{"compound": "diamond-cubic Ge", "space_group": "Fd-3m", "system": "Bi on Ge's site next to C on Ge's site, at the measured lattice, charge 0, spin 1/2, about C3v symmetry, nucleus: Ge with 4 Ge at 2.44 to 2.46 Å, 3.65 Å from the atom with the most spin, mean of 3 alike", "method": "r2SCAN on HSE06 geometries", "remark": "the isotropic part lacks core polarization", "isotropic ⁷³Ge hyperfine constant [MHz]": -8.61, "anisotropic ⁷³Ge hyperfine coupling constant b (A∥ = a + 2b) [MHz]": -0.53}